DFT results

crystal	case	functional	remark	gallium-71 quadrupolar coupling C_Q [MHz]
a-In-Ga-O (cation ratio In:Ga = 1:2)	Ga atom (bonded to 5 O; 3.90 Å from the defect) at an O vacancy holding one H (charge -1; as H on metal; the missing O was bonded to 3 Ga; nearest metals Ga at 1.6 Å, In at 2.2 Å, Ga at 2.3 Å, Ga at 2.9 Å and Ga at 3.4 Å)	HSE06 on r2SCAN geometries	such values missed their lab check; a learned potential made the glass; metals trap two of the electrons, and in HSE06 such forms are almost never as stable as charge +1	14.1
a-In-Ga-O (cation ratio In:Ga = 1:5)	Ga atom (bonded to 4 O; 2.90 Å from the defect) at interstitial H (charge -1; as a hydroxyl; nearest metals Ga at 2.5 Å, In at 2.7 Å, Ga at 2.7 Å, Ga at 2.9 Å and Ga at 2.9 Å)	LAK on r2SCAN geometries	such values missed their lab check; a learned potential made the glass; metals trap two of the electrons, and in HSE06 such forms are almost never as stable as charge +1	15.5
amorphous In-Ga-Zn oxide (In:Ga:Zn = 2:3:1)	Ga atom (bonded to 5 O; 3.95 Å from the defect) at an O vacancy (charge +2; the missing O was bonded to 1 In, 1 Ga and 1 Zn; nearest metals Zn at 2.3 Å, In at 2.4 Å, Ga at 2.6 Å, In at 3.0 Å and In at 3.2 Å)	HSE06 on r2SCAN geometries	such values missed their lab check; a learned potential made the glass; includes a lasting rearrangement of the glass	-27.0
a-In-Ga-O (cation ratio In:Ga = 2:1)	Ga atom (bonded to 5 O; 2.62 Å from the defect) at interstitial H (charge -1; as H on metal; nearest metals In at 1.9 Å, In at 1.9 Å, Ga at 2.6 Å, In at 3.2 Å and Ga at 3.3 Å)	LAK on r2SCAN geometries	such values missed their lab check; a learned potential made the glass; usually not the lowest form at this charge; includes a lasting rearrangement of the glass	-19.4